First-principles data

compound & space group & system & functional & remark & density of states within about 0.4 eV of the Fermi level [states/eV per atom] \\
\hline
gold indium antimonide Au$_{2}$In$_{3}$Sb & No. 160 & cadmium substitutional on indium (site 1 of 3), 1 in 12 & DFT (PBEsol) & doubtful & 0.327 \\
molybdenum digermanide (MoGe$_{2}$) & No. 62 & - & DFT (LDA) & - & 0.147 \\
PdNiSi2 & Pmn21 & Ag substituting for Pd, 1 in 8 & DFT (PBEsol) & - & 0.298 \\
Ge3Si2C & P3m1 & neutral C vacancy, 24-atom cell & DFT (PBEsol) & - & 0.265 \\
Hg$_{2}$STe & No. 160 & phosphorus substitutional on sulfur, 1 in 7 & DFT (r2SCAN) & - & 0.215 \\
W$_{2}$GeSi$_{3}$ & No. 38 & bismuth substitutional on germanium, 16.7% Bi & rev-vdW-DF2 & - & 0.185 \\
intermetallic CoRh$_{2}$CuAl$_{8}$ & No. 65 & - & DFT (PBEsol) & - & 0.404 \\
cubic perovskite BaMoO$_{3}$ & - & nitrogen substitutional on oxygen, 8.33% N & rev-vdW-DF2 & - & 0.352 \\
zirconium carbosulfide MAX phase & - & nitrogen substitutional on carbon, 25% N & DFT (r2SCAN) & - & 0.287 \\
GaAl$_{5}$N$_{4}$As$_{2}$ & No. 156 & neutral aluminum vacancy (site 4 of 5), 36-atom cell & DFT (PBE) & - & 0.165 \\
tungsten molybdenum chromium nitride WMo$_{2}$CrN$_{4}$ & No. 156 & neutral molybdenum vacancy (site 2 of 2), 32-atom cell & DFT (PBEsol) & doubtful & 0.524 \\
TaSiC$_{2}$ & No. 186 & neutral silicon antisite on the carbon site (next to 1 Si and 3 Ta), 32-atom cell & DFT (PBE) & - & 0.306 \\
Cr3Si & Pm-3n & - & DFT (PBEsol) & - & 0.679 \\
hafnium niobium boride HfNbB$_{4}$ & No. 71 & - & DFT (PBE) & - & 0.241 \\
intermetallic AgCu$_{2}$Sn & No. 25 & - & DFT (PBE) & - & 0.268 \\
NbSnPtSe$_{5}$S & - & 2D sheet & DFT (PBEsol) & doubtful & 0.409 \\
1T-titanium disulfide & - & neutral titanium vacancy, 27-atom cell & DFT (r2SCAN) & doubtful: the average over energy may be far from the value at the Fermi level itself, and can even change the other way & 0.067 \\
titanium niobium silicide TiNbSi$_{4}$ & No. 38 & - & AM05 & - & 0.396 \\
cubic Laves phase NaPt$_{2}$ & - & neutral platinum vacancy, 24-atom cell & DFT (r2SCAN) & doubtful & 0.408 \\
hafnium zirconium titanium nitride Hf$_{3}$ZrTi$_{2}$N$_{6}$ & No. 2 & niobium substitutional on titanium, 1 in 4 & DFT (LDA) & - & 0.355 \\
cobalt nickel silicide CoNi$_{3}$Si$_{2}$ & No. 26 & antimony substitutional on silicon (next to 4 Co and 6 Ni), 1 in 8 & DFT (LDA) & - & 0.510 \\
NbMoS$_{2}$Se$_{2}$ & No. 187 & - & RPBE & doubtful & 0.422 \\
Al$_{4}$P$_{3}$Sb & No. 160 & - & rVV10 & - & 0.054 \\
Ag3Li3Ga2 & P-6m2 & - & DFT (PBE) & - & 0.338 \\